Sc₅PS₄ (space group Immm, No. 71) by r2SCAN meta-GGA -> ρ 3.56 g/cm^3, signed distance to the hull of all other phases (positive above) 9 meV/atom, cohesion energy 5.59 eV atom⁻¹, density of states at the Fermi level 0.47 per eV per atom
Fe₂ZrO₅ (space group Cmcm, No. 63) by r2SCAN+U -> ρ 4.73 g/cm^3, signed distance to the hull of all other phases (positive above) 72 meV/atom